formula	symmetry	system	method	remark	result
monoclinic gold manganese sulfide (AuMnS2)	P2/c, no. 13	-	r²SCAN	doubtful: it relaxed to a cell whose proportions differ from the given one's by over 8%; without LO-TO splitting	highest zone-center phonon frequency 374 cm⁻¹
rhombohedral Ba-Au-Cu compound BaAuCu2	R-3m, no. 166	-	PET-OMat-S (machine-learned potential)	-	shear modulus (Hill average) 13.36 GPa; Young's modulus (Hill average) 36.79 GPa; elastic constant C11 102.4 GPa; elastic constant C12 72.92 GPa; elastic constant C13 19.30 GPa; elastic constant C33 61.04 GPa
Hf4MnRh3	P4/mmm	+2.4% uniaxial strain along [110], other dimensions held	GGA-PBEsol	doubtful	energy relative to the unstrained cell 7.413 meV/atom
orthorhombic Fe-Pt-Pd compound FePt2Pd	Pmmm, no. 47	on the lattice of FePt2Ni	GGA-PBEsol	-	net magnetic moment 0.86 μB per atom
rhombohedral Ga6Al2P5Sb3	R3m, no. 160	-	r²SCAN	-	volume 23.5 Å³ per atom
hexagonal La6CuAuAl6Si4	P-62m, no. 189	+4.5% biaxial strain in the (0001) plane, other dimensions held	SevenNet-0 (machine-learned potential)	-	energy relative to the unstrained cell 31.15 meV/atom; mean in-plane stress, positive in tension 4.614 GPa
tetragonal Pt-Ni-Cu compound Pt4NiCu3	P4/mmm, no. 123	-1.5% uniaxial strain along [100]	PET-OMat-S (machine-learned potential)	-	volume 13.7 Å³ per atom
cubic Hf4BC3	Pm-3m, no. 221	-	revTPSS	-	volume 12.6 Å³ per atom